DFT results

With ωB97M-V/C-PCM//B3LYP-D4 with no outer waters and a literature proton hydration energy, we obtain for the dissociation of [Fe(C3H4N2)2(H2O)4]³⁺ into [Fe(C3H4N2)2(OH)(H2O)3]²⁺ and H⁺ in water (ligand, in any protonation state: pyrazole) (remark: the same calculation in ωB97M-V/SMD missed its lab check) a pKa value at 25 °C of -12.6.

Calculations on the band of the Si-O stretch of OH bonded to Hf and Si (one mode per cell) at the reacting site before the step O-Hf(OMe)3* + H2S → O-Hf(OMe)2(SH)* + MeOH (earlier: Hf(OMe)4 monomer binds at O-H and loses OMe as MeOH) on α-cristobalite SiO2(101) with 4.9 single silanols per nm² (1.6 nm² cell) with rev-vdW-DF2 (remark: such values missed their lab check in r2SCAN+rVV10) yield a ν̃_harm of 821 1/cm.

With r2SCAN on HSE06 geometries, we obtain for the Ga-C pair (Ga(Al)–C(Al)) in α-Al2O3 (charge +3, spin 1, about C1 symmetry, nucleus: O with 4 Al at 1.87 to 2.07 Å, 2.44 Å from the atom with the most spin) (remark: the sign means little, as η is near 1) an oxygen-17 quadrupole coupling constant (QCC) of 1.20 MHz.

Calculations on Co diffusion along the (11-22)[1-100] symmetric tilt grain boundary in hcp Ru with r2SCAN (remark: this method missed its lab check) yield a relative energy of substitutional Co, referenced to the most stable Co state there of 0.00 eV, an energy of the Co–vacancy pair on the Ru lattice sites above the Co ground-state configuration there of 2.28 eV and an energy penalty for Co as an interstitial or interstitialcy relative to its most stable state there of 2.57 eV.

Calculations on the elementary step CCCHCHCC* + * → CCHCHCC* + C* on Ir(100) with RPBE//rev-vdW-DF2 yield an intrinsic activation energy of the surface step, from the adsorbed reactant of 1.39 eV.

With r2SCAN, we obtain for N-site Pd (Pd(N)) in MoN (Pnma, no. 62) (rich limits set by the pure elements or spontaneous vacancies, ignoring other compounds) (remark: not checked against measurements; the perfect host can distort, which makes this less sure) a solution energy of Pd under Mo-rich conditions, relative to bulk Pd of 5.12 eV and a solution energy of Pd under N-rich conditions, relative to bulk Pd of 6.14 eV.

With HSE06 on r2SCAN geometries, we obtain for an In atom (bonded to 5 O; 2.70 Å from the defect) at interstitial H (charge -1; as a hydroxyl; nearest metals Zn at 2.5 Å, Zn at 2.6 Å, Zn at 2.6 Å, Zn at 2.7 Å and In at 2.7 Å) in amorphous InZnO_x (In/Zn = 1/5) (remark: such values missed their lab check, which had only other elements; a learned potential made the glass; it may ionize in a larger cell; metals trap two of the electrons, and in HSE06 such forms are almost never as stable as charge +1; includes a lasting rearrangement of the glass; the sign means little, as η is near 1) a ¹¹⁵In quadrupole coupling C_Q (eQV_zz/h) of 325 MHz.

With HSE06, we obtain for the vacancy-P pair (Vac(O)–P(Si)) in zircon-type O4SiZr (charge 0, spin 1/2, about Cs symmetry, nucleus: Zr with 7 O at 2.15 to 2.29 Å, with the most spin) (remark: hardly checked against measurements for such a metal; the orbital term is left out, and may be large; the isotropic part lacks core polarization) a Zr-91 spin-dipolar hyperfine constant A_dip (A∥ = A_iso + 2A_dip) of -15.8 MHz.

Calculations on an O atom (bonded to 3 In and 1 Zn; 3.85 Å from the defect) at an O vacancy with one H 4.6 Å away (charge +1; as H on metal; the missing O was bonded to 1 In and 3 Zn; the metals nearest to the vacant site are Zn at 1.9 Å, Zn at 2.3 Å, In at 2.6 Å, Zn at 2.9 Å and Ga at 3.2 Å) in a-InGaZnO4 model prepared by cooling at 270 K/ps with r2SCAN (remark: such values missed their lab check; a learned potential made the glass; includes a lasting rearrangement of the glass) yield a ¹⁷O quadrupolar coupling constant C_Q of 1.54 MHz and an electric-field-gradient (EFG) asymmetry η of 0.38.

Calculations on a C atom (in C4H12NSi; bonded to 3 H and Si, and to Ta of the surface) of reacted SiMe3(NMe2) (split into C4H12NSi (on Ta), CH2 (on Ta) and H (on Ta)) on bare θ-TaN(0001), ending in Ta (coverage 1.12 per nm²) with r2SCAN on r2SCAN+rVV10 geometries (remark: the surface is metastable, as it has a lower form; other products may be lower) yield a Q_Bader of C (ground state) of -0.79 e, a Bader charge of C with the core hole (hole charge included) of -1.44 e and a screening electrons gained by the adsorbate with the core hole (Bader count, which overstates charge transfer) of 0.64.

Calculations on the mean spectrum of 56 random O atoms in amorphous In2O3 (defect-free, 1 eV broadening, energy scale calibrated to ZnO's measured peak) with LAK with a full core hole on r2SCAN geometries (remark: such values missed their lab check; a learned potential made the glass) yield an E_onset (O K-edge, σ = 0.25 Mb) of 531.46 eV, a centroid energy of the O K-edge absorption spectrum between 528 and 548 eV of 538.22 eV, an O K-edge NEXAFS peak position (1st of 2) of 533.4 eV and an O K-edge absorption peak energy (2nd of 2 peaks) of 537.9 eV.

Calculations on the bimolecular gas-phase exchange SiH3N(CH3)2 + BBr3 → SiH2BrN(CH3)2 + BHBr2 with PW6B95-D3(BJ)//ωB97X-D3(BJ) (remark: not checked against measurements) yield a singlet TS enthalpy relative to isolated reactants (T = 298 K) of 14.7 kJ mol⁻¹.

With optB88-vdW//rev-vdW-DF2, we obtain for SiH2CH3 adsorbed on Si-terminated Mo3Si(110) precovered with 8.9 Cl per nm² (1.35 nm² cell) (remark: the same calculation in rev-vdW-DF2 missed its lab check on clean surfaces; the layer rearranges into a higher form than its reference, and a lower one may exist) a formation energy referenced to gas-phase CH4, SiH4 and H2 of 0.83 eV and an E_ads − E_ads(clean surface), positive if weaker of 1.72 eV.

With rev-vdW-DF2, we obtain for Co(CO)4* on Co/Si-terminated CoSi(100) precovered with 2.6 N(CH3)2/nm² (1.17 nm² cell) (remark: an adsorbed state may be short-lived; it may split as it lands) an adsorbate net charge from Bader charge analysis of -0.66 e, a change in work function due to adsorption of 0.82 eV and an ω_max of the adsorbate (harmonic) of 1995 1/cm.

With LAK on r2SCAN geometries, we obtain for a Ga atom (bonded to 4 O; 2.64 Å from the defect) at interstitial H (charge -1; as H on metal; nearest metals Ga at 1.7 Å, Ga at 1.8 Å, Ga at 2.6 Å, Zn at 2.7 Å and In at 3.1 Å) in amorphous In-Ga-Zn oxide (In:Ga:Zn = 1:4:1) (remark: such values missed their lab check; a learned potential made the glass; usually not the lowest form at this charge) a C_Q (e²qQ/h) of ⁷¹Ga of 11.7 MHz.

Calculations on the reaction Al* + F* + C2H6(g) → Al(C2H5)* + HF(g) at a top Al atom (originally bonded to 3 N and 3 F) on AlN(0001), with three F for every four top Al atoms (1.33 nm² cell) with rev-vdW-DF2//r2SCAN+rVV10 (remark: not checked against measurements; the polar slab has an unscreened field) yield a reaction energy of ligand uptake of 1.82 eV.